Calculated properties

crystal; system; theory; remark; breaking Si-H bond distance at the TS [Å]; transition-state imaginary-mode wavenumber with immobile slab atoms, sign dropped [cm-1]; total net Bader charge of the adsorbed species in the TS geometry [e]; ZPE correction to the forward barrier [eV]
the reaction Si3H8* → SiH3SiHSiH3* + H* on Si-terminated tetragonal MoSi2(112) precovered with 14.5 F per nm²; 1.24 nm² cell; rev-vdW-DF2; "the layer has a lower arrangement that the search missed; the surface itself rearranges; counts from the reactant's rearranged layer; may include a further rebuilding of the surface"; 2.10; 772; -0.12; -0.03